Calculated properties

compound  symmetry  system  functional  remark  result
Pd₅Sn  Pmmn, no. 59  -  HSE06  -  density of states within about 0.4 eV of the Fermi level 0.420 states/eV per atom
PbAg₂GeO₄  I222, no. 23  -  HSE06  -  onset of strong absorption (10 per μm) 3.309 eV; reflectance at 589 nm 17.30 %; refractive index at 589 nm 2.424; extinction coefficient at 589 nm 0.000; refractive index at 193 nm 2.069; extinction coefficient at 193 nm 1.296
RuSi  P4/nmm  -  PBEsol  -  volume 13.1 Å³/atom
VNbCN  C2/m, no. 12  at a pressure of 6 GPa  r2SCAN  -  longest distance from Nb to its first shell of neighbours 2.202 Å; change in volume -1.930 %
Sc₃Rh₂Pt  P4/mmm, no. 123  biaxially strained by -1% in the (001) plane  LDA  doubtful: the k-mesh, or the interpolation on it, may be too coarse  volume 16.0 Å³/atom
Co7AgCuSn3  Imm2  -  BLYP  -  density of states within about 0.4 eV of the Fermi level 1.165 states/eV per atom; spin polarisation near the Fermi level -61.62 %; largest spin moment on one atom 1.623 μB
TiMnCoGa  F4̄3m, no. 216  -  MACE-MPA-0 (machine-learned potential)  -  shear modulus (Hill average) 83.69 GPa; Young's modulus (Hill average) 210.8 GPa; elastic constant C11 206.9 GPa; elastic constant C12 115.6 GPa; elastic constant C44 125.4 GPa; Poisson's ratio (Hill average) 0.259
Ca₃SiN₃  R3̄, no. 148  -  MACE-MPA-0+D3(BJ) (machine-learned potential)  -  elastic constant C44 56.17 GPa; Poisson's ratio (Hill average) 0.238; longitudinal speed of sound in a polycrystal 7.526 km/s; transverse speed of sound in a polycrystal 4.415 km/s; elastic Debye temperature 594.4 K
Mn6Fe3Co2Ni  Cm  Cm order with 33% unlike pairs  MACE-MPA-0 (machine-learned potential)  -  volume 10.7 Å³/atom
Ni₉AuSn₂  P4/mmm, no. 123  -  PBEsol  -  net moment 0.13 μB/atom
HfPdCo  I4mm, no. 107  -  r²SCAN+rVV10  -  density of states within about 0.2 eV of the Fermi level 0.589 states/eV per atom; mean Fermi velocity 3.131 10⁵ m/s; spin polarisation near the Fermi level -13.73 %; largest spin moment on one atom 1.594 μB
Cu4HF3  Pm-3m  -  PET-MAD-S 1.6 (machine-learned potential)  -  volume 10.6 Å³/atom
ZrS (zirconium monosulfide)  P4/nmm, no. 129  biaxially strained by -3% in the (110) plane  HSE06  -  density of states within about 0.2 eV of the Fermi level 0.439 states/eV per atom
CuAg₂N  C2/m, no. 12  -  PBEsol  -  volume 13.2 Å³/atom
C₂H₉N₄O₄As  Cc, no. 9  at a pressure of 1.5 GPa  PET-MAD-S 1.6+D3(BJ) (machine-learned potential)  -  volume 8.4 Å³/atom
CO₂ (carbon dioxide)  R3̄c, no. 167  -  HSE06+D3  -  calculated smallest direct gap 8.466 eV